When O-vacancy defect near the interface of an amorphous Al<sub>2</sub>O<sub>3</sub> film on amorphous InGa<sub>3</sub>Zn<sub>2</sub>O<sub>8</sub> (5.2 Å into the amorphous Al2O3 from interface 1) is calculated with HSE06 hybrid DFT (remark: one site in one model; one charge is only metastable; a lower structure may be missing; this method missed its lab check), the E<sub>t</sub> − E<sub>v</sub> (+2/+1), a-InGa<sub>3</sub>Zn<sub>2</sub>O<sub>8</sub> is 3.66 eV and the E<sub>t</sub> − E<sub>v</sub> (+2/0), a-InGa<sub>3</sub>Zn<sub>2</sub>O<sub>8</sub> is 3.64 eV.
We ran HISS on V_O+NH near the interface of amorphous HfO<sub>2</sub> on amorphous InGa<sub>3</sub>Zn<sub>2</sub>O<sub>8</sub> (0.7 Å into the amorphous InGa3Zn2O8 from interface 1) (remark: one site in one model; a metastable level in HSE06; the glass itself may hold the carrier; the passivant doesn't stay bonded at the defect; includes a wider rearrangement of the stack; the same calculation in HSE06 missed its lab check) and found that its E<sub>t</sub> − E<sub>v</sub> (+3/+2), a-InGa<sub>3</sub>Zn<sub>2</sub>O<sub>8</sub> is 3.07 eV.